DFT results

[derived from diffusion Monte Carlo on cohesion (with LDA's fixed nodes) and from the RPA on formation and cohesion (on r²SCAN's orbitals)] antifluorite Na2Se (Fm-3m, cubic): shortfall of the RPA's cohesive energy = 0.10 eV per atom